Ti3AlC2 MAX phase by HSE06 with spin–orbit coupling → undoped electrical conductivity over relaxation time at 300 K 260 ×10¹⁸ per Ω m s, undoped electrical conductivity over relaxation time at 600 K 270 ×10¹⁸ per Ω m s, undoped electrical conductivity over relaxation time at 900 K 280 ×10¹⁸ per Ω m s
Tl-1212 TlBa2YCu2O7 by r2SCAN and HSE06 (remark: has imaginary modes) → high-frequency dielectric constant 4.95, refractive index 2.23, n_max − n_min 0.098, electronic zero-frequency reflectivity R(0) 0.144, electronic dipole polarizability 25.2 Å³ per formula unit, highest infrared-active longitudinal optical mode frequency 656 cm^-1
Na2Sn(C2O4)2 (C2/c), free carriers (electrons) by HSE06 with spin–orbit coupling → 900 K Seebeck coefficient when doped to 1e+18 carriers per cubic centimeter -782 μV/K, 900 K Seebeck coefficient when doped to 1e+19 carriers per cubic centimeter -584 μV/K, 900 K Seebeck coefficient when doped to 1e+20 carriers per cubic centimeter -385 μV/K, 900 K Seebeck coefficient when doped to 1e+21 carriers per cubic centimeter -188 μV/K
MgGeP2 (P-4m2) by r2SCAN with spin–orbit coupling (remark: The undoped crystal's own electrons and holes change the coefficient by 10 μV/K or more up to 10¹⁸ per cm³ at 600 K and up to 10¹⁹ at 900 K, and the second set's often at heavier doping and lower temperature too. Those values, of which some even have their sign reversed, hang on the gap, and on giving electrons and holes the same relaxation time. r2SCAN usually makes a gap too narrow. HSE06 gives these bands a gap of 1.01 eV) → intrinsic σ/τ along the a axis at 300 K 0.00011 ×10¹⁸ per Ω m s, intrinsic σ/τ along the a axis at 600 K 0.082 ×10¹⁸ per Ω m s, intrinsic σ/τ along the a axis at 900 K 0.90 ×10¹⁸ per Ω m s, σ_cc/τ at zero doping and T = 300 K 7.3e-05 ×10¹⁸ per Ω m s, σ_cc/τ at zero doping and T = 600 K 0.050 ×10¹⁸ per Ω m s, σ_cc/τ at zero doping and T = 900 K 0.53 ×10¹⁸ per Ω m s
Mg2BN2Cl (Pbca), temp. 600 K by r²SCAN → Λ_median of heat-carrying phonons 9.2 nm, median group velocity of heat-carrying phonons 3.4 km s⁻¹, median lifetime of the phonons responsible for heat conduction 2.9 ps
Y2Ge2O7 (C2/m), free carriers (electrons) by r2SCAN with spin–orbit coupling → 300 K Seebeck coefficient when doped to 1e+18 carriers per cubic centimeter -393 μV/K, 300 K Seebeck coefficient when doped to 1e+19 carriers per cubic centimeter -204 μV/K, 300 K Seebeck coefficient when doped to 1e+20 carriers per cubic centimeter -64 μV/K
YTiPt6 (P4/mmm) by PBEsol with spin–orbit coupling → λ 0.17, percentage of the electron-phonon coupling constant λ from the three lowest branches 25 %, superconducting transition temperature 0.00 K, anisotropic T_c 0.00 K, Sommerfeld constant γ including the electron-phonon factor (1 + λ) 9.9 mJ/(K² mol of formula units), N_↑(E_F) + N_↓(E_F) 0.45 per eV per atom
SrBiCuOSe2 (P21/m) by r²SCAN → formation energy per atom -1.31 eV atom⁻¹
arsenopyrite-type IrN2 by r²SCAN → Fröhlich coupling constant α_h 0.027, dimensionless Fröhlich coupling strength for conduction electrons 0.057
RbKHg2As2 (P-3m1) by r2SCAN+rVV10 → average on-site IFC (Rb) 28 N/m, average on-site IFC (K) 29 N/m, average on-site IFC (Hg) 74 N/m, average on-site IFC (As) 90 N/m
SrZnSnF6 (P312) by r²SCAN → maximum clamped-ion Pockels coefficient 0.32 pm/V
BeSnSb2 (I-42d), free carriers (electrons) by HSE06 with spin–orbit coupling → 600 K Seebeck coefficient when doped to 1e+18 carriers per cubic centimeter -303 μV/K, 600 K Seebeck coefficient when doped to 1e+19 carriers per cubic centimeter -307 μV/K, 600 K Seebeck coefficient when doped to 1e+20 carriers per cubic centimeter -142 μV/K, 600 K Seebeck coefficient when doped to 1e+21 carriers per cubic centimeter -66 μV/K